DFT results

Task: estimate the r²SCAN on HSE06 geometries result for a Pd-on-Si substitution in 4H-silicon carbide (4H polytype, charge -1, spin 3/2, on the hexagonal site of Si, about C3v symmetry, nucleus: C with 4 Si at 1.87 to 1.90 Å, 4.79 Å from the atom with the most spin, mean of 3 alike) (remark: in a test radical the isotropic part was over 25% off the all-electron value).
Answer: isotropic ¹³C hyperfine coupling constant 4.43 MHz and anisotropic ¹³C HFC A_aniso (A∥ = A_iso + 2A_aniso) 0.72 MHz

Task: estimate the PBEsol on HSE06 geometries result for O on C's site next to Sn on C's site in C (Fd-3m) (charge +1, spin 1/2, about Cs symmetry, nucleus: C with 4 C at 1.49 to 1.55 Å, 1.49 Å from the atom with the most spin, mean of 2 alike).
Answer: isotropic ¹³C hyperfine coupling constant -17.2 MHz, anisotropic ¹³C HFC A_aniso (A∥ = A_iso + 2A_aniso) 2.15 MHz and local spin population from Voronoi analysis 0.013 electrons

Q: What does DD-PBE0 on HSE06 geometries give for a defect pair of a C-on-O substitution and a Ge-on-Ga substitution in β-gallium oxide (C2/m) (charge 0, spin 1/2, on the Ga site with 4 O at a mean 1.84 Å and the O site with 3 Ga at a mean 1.87 Å, about C1 symmetry, nucleus: C with 1 Ge at 1.83 Å and 2 Ga at 1.89 to 1.93 Å, part of the defect and with the most spin)?
A: The isotropic ¹³C hyperfine coupling constant is 88.0 MHz, the anisotropic ¹³C HFC A_aniso (A∥ = A_iso + 2A_aniso) is 71.2 MHz and the local spin population from Voronoi analysis is 0.812 electrons.

Q: What does r²SCAN on HSE06 geometries give for a defect pair of a C-on-O substitution and a Ca-on-Al substitution in corundum (alumina) (charge 0, spin 1/2, about C1 symmetry, nucleus: C with 1 O at 1.51 Å, 3 Al at 1.91 to 2.14 Å and 1 Ca at 2.31 Å, part of the defect and with the most spin) (remark: this charge is never the stable one; in a test radical the isotropic part was over 25% off the all-electron value)?
A: The isotropic ¹³C hyperfine coupling constant is 114 MHz and the anisotropic ¹³C HFC A_aniso (A∥ = A_iso + 2A_aniso) is 70.0 MHz.

Q: What does DD-PBE0 on HSE06 geometries give for a defect pair of a C-on-B substitution and a Mg-on-B substitution in h-boron nitride (at the measured lattice, charge -1, spin 1/2, about C1 symmetry, nucleus: C with 3 N at 1.33 to 1.43 Å, part of the defect and with the most spin) (remark: this charge is never the stable one)?
A: The isotropic ¹³C hyperfine coupling constant is 87.7 MHz, the anisotropic ¹³C HFC A_aniso (A∥ = A_iso + 2A_aniso) is 56.7 MHz and the local spin population from Voronoi analysis is 0.462 electrons.

Task: estimate the PBEsol on HSE06 geometries result for C on Si's site next to In on Si's site in diamond cubic Si (Fd-3m) (charge 0, spin 1/2, about Cs symmetry, nucleus: C with 3 Si at 1.94 to 1.95 Å and 1 In at 2.31 Å, part of the defect, 4.17 Å from the atom with the most spin) (remark: the cell is far too small for this state).
Answer: isotropic ¹³C hyperfine coupling constant -0.01 MHz, anisotropic ¹³C HFC A_aniso (A∥ = A_iso + 2A_aniso) 1.03 MHz and local spin population from Voronoi analysis 0.008 electrons

Task: estimate the HSE result for a defect pair of a C-on-O substitution and a Hf-on-Zr substitution in baddeleyite (zirconia) (charge +3, spin 1/2, on the O site with 3 Zr at a mean 2.09 Å, about C1 symmetry, nucleus: C with 2 O at 1.38 to 1.39 Å, 2 Zr at 2.33 to 2.64 Å and 1 Hf at 2.46 Å, part of the defect and with the most spin).
Answer: isotropic ¹³C hyperfine coupling constant 89.7 MHz, anisotropic ¹³C HFC A_aniso (A∥ = A_iso + 2A_aniso) 56.8 MHz, local spin population from Voronoi analysis 0.523 electrons, integrated s spin density inside the atomic PAW sphere 0.022 electrons and p contribution to the site's PAW-sphere spin magnetisation 0.282 electrons

Task: estimate the r²SCAN on HSE06 geometries result for a defect pair of a Be-on-Al substitution and a C-on-N substitution in aluminum nitride (AlN) (charge +1, spin 1/2, about Cs symmetry, nucleus: C with 1 N at 1.53 Å, 1 Be at 1.85 Å and 3 Al at 1.94 to 2.23 Å, part of the defect and with the most spin) (remark: this charge is never the stable one; in a test radical the isotropic part was over 25% off the all-electron value).
Answer: isotropic ¹³C hyperfine coupling constant 92.7 MHz and anisotropic ¹³C HFC A_aniso (A∥ = A_iso + 2A_aniso) 54.6 MHz